Task: estimate the r2SCAN+rVV10 result for gallium sesquisulfide (space group I-4, #82).
Answer: electrons' least distance to the next band, among the states near their edge 0.74 eV, electron mass in the lightest direction 0.31 mₑ, electron mass in the heaviest direction 0.32 mₑ, distance from the electrons' edge to the other spin's 0.00 eV, electrons' distance to the next band at their edge 0.93 eV and holes' least distance to the next band, among the states near their edge 0.00 eV

Task: estimate the r2SCAN+rVV10 result for Cs2 Ge2 Se5 (space group I-42m, #121).
Answer: electrons' least distance to the next band, among the states near their edge 0.22 eV, electron mass in the lightest direction 0.83 mₑ, electron mass in the heaviest direction 1.17 mₑ, distance from the electrons' edge to the other spin's 0.00 eV, electrons' distance to the next band at their edge 0.34 eV and holes' least distance to the next band, among the states near their edge 0.17 eV